DFT results

When B2 NiAl (space group Pm-3m) is calculated with r2SCAN, from the optical spectrum, the Drude plasma frequency is 7.31 eV.

We ran r2SCAN+rVV10, from the optical spectrum on orthorhombic Sb3 Te1 Y4 (space group Pmmm) and found that its Drude plasma frequency is 3.55 eV.

When trigonal As1 Sb4 Te7 (space group P-3m1) is calculated with r2SCAN, from the optical spectrum, the Drude plasma frequency is 2.51 eV.

When Γ phase (Fe4Zn9) is calculated with r2SCAN, from the optical spectrum, the Drude plasma frequency is 4.31 eV.

When orthorhombic strontium nickel arsenide SrNiAs2 (space group Cmcm) is calculated with r2SCAN+rVV10, from the optical spectrum, the Drude plasma frequency is 3.84 eV.

We ran r2SCAN, from the optical spectrum on TiNb5C5 (space group C2/m) and found that its Drude plasma frequency is 3.62 eV.

When tetragonal Ba-Ir-Ga compound BaIrGa6 (space group P4/mmm) is calculated with r2SCAN, from the optical spectrum, the Drude plasma frequency is 4.85 eV.

We ran r2SCAN, from the optical spectrum on tetragonal Nd-Au-Ga compound NdAuGa3 (space group I4mm) and found that its Drude plasma frequency is 4.45 eV.